formula & symmetry & functional & remark & frequency of the lowest Γ-point optical mode (negative values denote imaginary frequencies) [cm⁻¹] \\
\hline
MoRh$_{8}$ & I4/mmm, no. 139 & GFN1-xTB (tight binding) & - & 91.48 \\
Na$_{3}$Mg$_{4}$Y & P4/mmm, no. 123 & SevenNet-l3i5 (machine-learned potential) & - & 34.66 \\
Nb$_{2}$VMo & P4/mmm, no. 123 & PBEsol & - & 119.6 \\
SrPdNiBiSb & P4/nmm & PET-OMat-S (machine-learned potential) & - & 23.64 \\
NiGe$_{3}$S$_{4}$ & Pmmm, no. 47 & MACE-MPA-0 (machine-learned potential) & - & -136.3 \\
NbRu$_{2}$Co & Pmm2, no. 25 & PBEsol & - & 132.7 \\
BaSrAg$_{2}$P$_{2}$ & P$\bar{3}$m1, no. 164 & LDA & - & 84.19 \\
RbLiCoSe$_{2}$ & I$\bar{4}$m2, no. 119 & SevenNet-0 (machine-learned potential) & not the ground state & 51.27 \\